First-principles data

crystal	symmetry	system	functional	result	measured
hexagonal KMo3Te3	#176	-	LDA	density 6.806 g/cm³; mean distance to the nearest neighbour 2.819 Å; lattice constant a 9.391 Å; lattice constant c 4.534 Å; mean distance from the Te site to its 4 nearest neighbours 2.823 Å	a = 9.6, c = 4.6 Å
rhombohedral ordered CdS0.6Se0.4	#166	-	GGA-PBEsol	density 6.525 g/cm³; mean distance to the nearest neighbour 2.738 Å; lattice constant a 3.882 Å; lattice constant c 47.75 Å; mean distance from the Cd site to its 6 nearest neighbours 2.749 Å	-
cubic Cd3Pd	#221	+3% uniaxial strain along [001]	GGA-PBEsol	density 10.18 g/cm³; mean distance to the nearest neighbour 2.905 Å; shortest distance from Pd to its first shell of neighbours 2.905 Å; longest distance from Pd to its first shell of neighbours 2.969 Å; mean transverse strain -1.252 %	-
LuAlN2	P4/mmm	-	GGA-PBEsol	density 8.592 g/cm³; mean distance to the nearest neighbour 2.227 Å; lattice constant a 3.159 Å; lattice constant c 4.454 Å; mean distance from the Lu site to its 6 nearest neighbours 2.231 Å	-